ZnRuP2 in R3m, fixed CdRuP2 cell / vdW-DF / density of states within about 0.2 eV of the Fermi energy 0.838 states/eV per atom / ⟨vF⟩ 3.134 10⁵ m/s
Co5Ni2Cu in P3m1 / DFT (PBEsol) / density of states within about 0.2 eV of the Fermi energy 0.941 states/eV per atom / spin polarisation in the vicinity of the Fermi level -65.19 % / maximum atom-resolved spin moment 1.723 μB
ZrTaNb2N4 in P-6m2, +3% uniaxial strain along [0001] / r2SCAN meta-GGA / density of states within about 0.2 eV of the Fermi energy 0.219 states/eV per atom / energy difference ΔE with respect to the unstrained lattice 17.08 meV/atom / σ (uniaxial, tension positive) 16.76 GPa
VW3 in Cmmm, ε_biax = -1% in the (001) plane / PBE+SOC / density of states within about 0.2 eV of the Fermi energy 0.452 states/eV per atom
Fe2SbPSe6, sheet, biaxial strain ε∥ = +6% / revPBE / density of states within about 0.2 eV of the Fermi energy 0.593 states/eV per atom / spin polarisation in the vicinity of the Fermi level -86.11 % / maximum atom-resolved spin moment 0.941 μB
CuGaS2 in R-3m, ε_biax = -1.5% in the (0001) plane / r2SCAN meta-GGA / density of states within about 0.2 eV of the Fermi energy 0.289 states/eV per atom / ⟨vF⟩ 3.847 10⁵ m/s / energy difference ΔE with respect to the unstrained lattice 4.791 meV/atom / mean in-plane stress (negative in compression) -3.103 GPa
InB3N4 in P3m1 / revPBE / density of states within about 0.2 eV of the Fermi energy 0.143 states/eV per atom
PdF2 in P42/mnm, on the lattice of NiF2 / DFT (PBEsol) / density of states within about 0.2 eV of the Fermi energy 0.653 states/eV per atom